Triisobutylaluminium adsorbed on a full inhibitor layer of aniline (bound by aniline → C6H6N* + ½ H2; 2.7 per nm²), less one molecule per cell, on bare W(110) (1.48 nm² cell) was studied in transition-state theory on rev-vdW-DF2//r2SCAN+rVV10 (remark: not checked against measurements; with estimated vibrations), where its E<sub>a</sub>(molecular desorption, 250 °C) in the Arrhenius rate law equals 1.45 eV, its log10 of the rate coefficient for molecular desorption in s⁻¹ at 150 °C equals 2.2, its log10 of the rate coefficient for molecular desorption in s⁻¹ at 250 °C equals 5.5 and its log10 of the rate coefficient for molecular desorption in s⁻¹ at 350 °C equals 7.7. MoCl5 adsorbed on a full inhibitor layer of butanoic acid (bound by nPrCOOH → C4H7O2* + ½ H2; 5.6 per nm²) on clean TiN(100) (1.78 nm² supercell) was studied in transition-state theory on optB88-vdW//r2SCAN+rVV10 (remark: not checked against measurements; each molecule is taken to wait as the bound ion; the adsorbed precursor is ionized, so this holds only at about one per cell; with estimated vibrations), where its E<sub>a</sub>(molecular desorption, 400 °C) in the Arrhenius rate law equals 1.47 eV, its log10 of the rate coefficient for molecular desorption in s⁻¹ at 250 °C equals 2.7, its log10 of the rate coefficient for molecular desorption in s⁻¹ at 400 °C equals 5.9 and its log10 of the rate coefficient for molecular desorption in s⁻¹ at 550 °C equals 7.8. GeCl4 adsorbed on amorphous HfO<sub>2</sub> surface bearing 6.7 OH groups per nm² (1.19 nm² supercell) was studied in transition-state theory on r2SCAN+rVV10 (remark: not checked against measurements; one patch of a glass that a learned potential made), where its E<sub>a</sub>(molecular desorption, 250 °C) in the Arrhenius rate law equals 1.24 eV, its log10 of the desorption prefactor of the molecularly adsorbed species in s⁻¹ at 250 °C equals 17.8, its log10 of the rate coefficient for molecular desorption in s⁻¹ at 150 °C equals 3.0, its log10 of the rate coefficient for molecular desorption in s⁻¹ at 250 °C equals 5.8, its log10 of the rate coefficient for molecular desorption in s⁻¹ at 350 °C equals 7.8 and its log10 of the rate coefficient for molecular desorption in s⁻¹ at 450 °C equals 9.1. Within transition-state theory on rev-vdW-DF2//r2SCAN+rVV10, bis(cyclopentadienyl)ruthenium adsorbed on amorphous SiO<sub>2</sub> with 4.1 Si-CH<sub>3</sub> groups/nm² (1.45 nm² supercell) (remark: not checked against measurements; one patch of a glass that a learned potential made; the slab may have a lower form) is found to have an E<sub>a</sub>(molecular desorption, 250 °C) in the Arrhenius rate law of 0.37 eV, a log10 of the rate coefficient for molecular desorption in s⁻¹ at 150 °C of 11.8 and a log10 of the rate coefficient for molecular desorption in s⁻¹ at 250 °C of 12.6. Within transition-state theory on r2SCAN+rVV10, bis(cyclopentadienyl)nickel adsorbed on a full inhibitor layer of aniline (bound by aniline → C6H6N* + ½ H2; 1.9 per nm²) on bare Ru(0001) slab (1.57 nm² supercell) (remark: not checked against measurements; with estimated vibrations) is found to have an E<sub>a</sub>(molecular desorption, 250 °C) in the Arrhenius rate law of 0.78 eV, a log10 of the desorption prefactor of the molecularly adsorbed species in s⁻¹ at 250 °C of 16.7, a log10 of the rate coefficient for molecular desorption in s⁻¹ at 150 °C of 7.3, a log10 of the rate coefficient for molecular desorption in s⁻¹ at 250 °C of 9.2 and a log10 of the rate coefficient for molecular desorption in s⁻¹ at 350 °C of 10.3.